{"formula": "Sc3As2Te", "sg": "I4/mmm", "xc": "r²SCAN", "K_0 [GPa]": 83}
{"formula": "HgMn2Ti3", "sg": "P4/mmm", "xc": "r²SCAN", "K_0 [GPa]": 90}
{"formula": "SnGd2I2", "sg": "P-3m1", "xc": "r²SCAN+rVV10", "K_0 [GPa]": 24}
{"formula": "Pd5Te", "sg": "C2/m", "xc": "r²SCAN+rVV10", "K_0 [GPa]": 172}
{"formula": "CdAg2SiS4", "sg": "Pc", "xc": "r²SCAN+rVV10", "K_0 [GPa]": 63}
{"formula": "Sn2MgAs2", "sg": "R-3m", "xc": "r²SCAN+rVV10", "K_0 [GPa]": 56}
{"formula": "PdHf4C3", "sg": "R-3m", "xc": "r²SCAN+rVV10", "K_0 [GPa]": 205}
{"formula": "Bi4Te3S3", "sg": "R3m", "xc": "r²SCAN+D4", "K_0 [GPa]": 30}
{"formula": "InScN2", "sg": "P-4m2", "xc": "r²SCAN", "K_0 [GPa]": 144}
{"formula": "Nb3Ba5O13", "sg": "P63/m", "xc": "r²SCAN", "K_0 [GPa]": 58}
{"formula": "W3ZrCs2O12", "sg": "C2", "xc": "r²SCAN+rVV10", "K_0 [GPa]": 98}
{"formula": "NiMgGe", "sg": "Pnma", "xc": "r²SCAN+rVV10", "K_0 [GPa]": 110}
{"formula": "SrCuCdF7", "sg": "P21/c", "xc": "r²SCAN+U", "K_0 [GPa]": 63}
{"formula": "iridium oxide", "sg": "P42/mnm", "xc": "r²SCAN", "K_0 [GPa]": 299}
{"formula": "Co2Ru", "sg": "Fd-3m", "xc": "r²SCAN", "K_0 [GPa]": 243}
{"formula": "Fe2CoB2", "sg": "Cmmm", "xc": "r²SCAN", "K_0 [GPa]": 202}